Computed values

Compound & Space group & Case & Method & Result \\
\hline
monoclinic Pb$_{4}$Bi$_{4}$Se$_{5}$Te$_{5}$ & Pm & under biaxial strain of +2.4% in the (001) plane & HSE06@PBE & theoretical smallest direct gap 0.887 eV \\
tetragonal ZrFeSi & P4/nmm & - & r²SCAN & elastic constant C33 251.9 GPa; elastic constant C44 72.23 GPa; Poisson's ratio (Hill average) 0.250; longitudinal speed of sound in a polycrystal 6.548 km/s; transverse speed of sound in a polycrystal 3.781 km/s; elastic Debye temperature 503.4 K \\
LaGdNi4Ga2 & P-6m2 & at 8 GPa & GGA-PBEsol & lattice constant a 4.066 Å; lattice constant c 8.742 Å; density 8.892 g/cm³; mean distance to the nearest neighbour 2.486 Å; shortest distance from Gd to its first shell of neighbours 2.659 Å; longest distance from Gd to its first shell of neighbours 3.137 Å \\
Fe2Pd2Ni5 & C2/m & +3% biaxial strain in the (010) plane & GGA-PBEsol & volume 12 Å³ per atom \\